crystal & system & functional & closest bonding distance of adsorbate Hf to surface Ru [angstrom] & closest bonding distance of adsorbate F to surface Ru [angstrom] & largest-magnitude change in Hf-F bond length on adsorption (signed) [angstrom] \\
\hline
adsorbed HfF$_4$ on bare Ru(0001) & 0.99 intact molecules per nm² & r2SCAN+rVV10 & 2.64 & 2.19 & 0.144 \\